Simulation summary

According to GGA-PBEsol, a neutral Sb-on-In antisite in InGaSb2 [Cm] (36-atom cell) has a DOS near EF (about ±0.4 eV) of 0.411 states/eV per atom. According to PBE+D3(BJ), Sn_S^0 (site 3 of 4) in Sn4S4Se3Te [P3m1, no. 156] (36-atom simulation cell) has a DOS near EF (about ±0.4 eV) of 0.291 states/eV per atom. According to GGA-PBEsol, O_i^0 in titanium [P6/mmm, no. 191] (36-atom simulation cell) has a DOS near EF (about ±0.4 eV) of 1.058 states/eV per atom. At the SCAN level, V_Te^0 (site 1 of 2) in Sn2SSeTe2 [P3m1, no. 156] (24-atom simulation cell) shows a DOS near EF (about ±0.4 eV) of 0.381 states/eV per atom. At the optB86b-vdW level, P_O (next to 2 Ru and 1 W) in tungsten ruthenium oxide WRuO4 [P-421m, no. 113] (1 in every 16 substituted) shows a DOS near EF (about ±0.4 eV) of 0.283 states/eV per atom. At the GGA-PBE level, the Pd-Au-Pb compound PdAuPb8 [C222, no. 21] (remark: doubtful: the average over energy may be far from the value at the Fermi level itself, and can even change the other way) shows a DOS near EF (about ±0.4 eV) of 0.527 states/eV per atom. According to r²SCAN, Si_Ge in lanthanum copper germanide LaCu2Ge2 [I4/mmm, no. 139] (doped with 25% silicon) has a DOS near EF (about ±0.4 eV) of 0.271 states/eV per atom. At the DFT-LDA level, P substituting for O (4-fold site) in SrNbO3 [C2/m] (1 in 18) shows a DOS near EF (about ±0.4 eV) of 0.238 states/eV per atom. According to GGA-PBE, Pt_Co (6-fold site) in titanium cobalt germanide Ti4Co7Ge6 [Im-3m, no. 229] (1 in every 14 substituted) (remark: doubtful) has a DOS near EF (about ±0.4 eV) of 0.654 states/eV per atom. According to DFT-LDA, the Y-Ag-Au-In compound YAgAu3In [R3m, no. 160] has a DOS near EF (about ±0.4 eV) of 0.208 states/eV per atom. At the r²SCAN level, a neutral Cu vacancy in ThCu2H2 [P6/mmm] (30-atom cell) shows a DOS near EF (about ±0.4 eV) of 0.416 states/eV per atom. According to r²SCAN, WSnTeSe3 [C2/m, no. 12] has a DOS near EF (about ±0.4 eV) of 0.422 states/eV per atom.